Formula  System  Functional  Enthalpy relative to the I4/mmm structure [meV/atom]
stishovite (O2Si)  at p = 6 GPa  PET-OMAD-S (machine-learned potential)  -303.5